First-principles data

a-InGaZnO<sub>4</sub> at a low density of 4.75 g/cm³, Ga atom (neighbours O at 1.81, 1.83, 1.86 and 1.94 Å; nearest metal Zn at 2.90 Å; 2.38 Å from the defect) at interstitial H (charge +1; as a hydroxyl; nearest metals Ga at 2.4 Å, Ga at 2.6 Å, Zn at 2.7 Å, Zn at 2.9 Å and In at 3.2 Å) by LAK on r2SCAN geometries (remark: such values missed their lab check; a learned potential made the glass) → NQCC C_Q for Ga-71 20.9 MHz, quadrupole asymmetry parameter η 0.20